Simulation summary

crystal & symmetry & system & method & computed band gap E$_g$ [eV] \\
\hline
Au$_3$AgIn$_2$ & No. 156 & - & GGA-PBEsol & 0.00 \\
Hf$_2$VSe$_4$Te$_2$ & No. 12 & at a pressure of 6 GPa & HSE06+D3(BJ) & 0.00 \\